Task: estimate the r2SCAN ΔSCF on r2SCAN+rVV10 geometries result for a surface Ru atom (bonded to 9 Ru, and to Cl of the adsorbate; level with the adsorbate-free surface's top heavy atom; one of 3 alike) beside reacted SiCl2 (split into ClSi (on Ru) and Cl (on Ru)) on bare Ru(0001) surface (coverage = 0.99/nm2) (remark: its lab check passed, but had no case like this; other products may be lower).
Answer: core-level Ru 3d5/2 binding energy (from the Fermi level, calibrated to one measured line) 279.74 eV, core-level Ru 3d5/2 binding-energy shift (relative to the substrate's own line) -0.25 eV, initial-state part of the Ru 3d5/2 shift (relative to the substrate's own line) -0.20 eV and final-state (screening) part of the Ru 3d5/2 shift (relative to the substrate's own line) -0.05 eV

Task: estimate the r2SCAN ΔSCF on r2SCAN+rVV10 geometries result for a surface Ru atom (bonded to 2 H, 6 Al and 4 Ru, and to B of the adsorbate; 0.2 Å above the adsorbate-free surface's top heavy atom) beside reacted B2H6 (split into B2H4 (on Ru) and 2 × H (on Ru)) on bare RuAl(110) (coverage 1.00 per nm²) (remark: its lab check passed, but had no case like this; its calibration, in a metal, may not carry over; other products may be lower).
Answer: core-level Ru 3d5/2 binding energy (from the Fermi level, calibrated to one measured line) 279.48 eV